Calculated properties

Calculations on trigonal Cu₂ScLaSi₂ (#164) with DFT (r2SCAN) yield an elastic shear modulus of 64.4 GPa, a Young modulus of 159 GPa, a transverse contraction ratio of 0.24, a density ρ of 5.53 g/cm^3, a bulk modulus of elasticity of 98.2 GPa and a universal anisotropy index A^U of 0.47.
Calculations on the Mössbauer hyperfine parameters of 119Sn in orthorhombic Sn₂Ca₃O₇ (#36) with DFT (r2SCAN) yield a chemical isomer shift of tin relative to SnO₂ or CaSnO₃ of 0.12 mm/s, a quadrupolar splitting for Sn of 0.46 mm/s, an EFG Vzz (Sn) of -5.53 ×10²¹ V/m² and a (Vxx − Vyy)/Vzz at the Sn site of 0.07.
With DFT (r2SCAN), we obtain for monoclinic C₅H₄O₃ (#14) a r2SCAN-calculated gap in the absence of spin-orbit effects of 3.74 eV.
Calculations on rhombohedral BiAg₂RbCl₆ (#146) with r²SCAN+rVV10 yield a theoretical VBM–CBM gap of 2.90 eV.
Calculations on La3Al4Ge6 (P-3m1) with DFT (r2SCAN) yield a shortest Ge–Ge distance of 2.51 Å, a shortest Al–Ge bond length of 2.55 Å and a shortest La–Ge bond length of 3.14 Å.
With DFT (r2SCAN), we obtain for orthorhombic LiNH₂SO₃ (#29) a shortest N–H bond length of 1.02 Å, a shortest S–O bond length of 1.45 Å and a shortest Li–O bond length of 1.88 Å.
With r²SCAN+rVV10, we obtain for trigonal ThCs₂Cl₆ (#164) a theoretical minimum direct band gap of 5.23 eV and a theoretical energy gap including spin-orbit interaction of 5.15 eV.
With DFT (r2SCAN), we obtain for orthorhombic PtNi₂W (#62) a number of 5d electrons per tungsten atom in filled states of 5.0, a centre of gravity of the occupied W 5d states with respect to the Fermi energy of -3.72 eV, a number of 3d electrons per nickel atom in filled states of 8.8, a centre of gravity of the occupied Ni 3d states with respect to the Fermi energy of -2.32 eV, a number of 5d electrons per platinum atom in filled states of 8.9 and a centre of gravity of the occupied Pt 5d states with respect to the Fermi energy of -4.62 eV.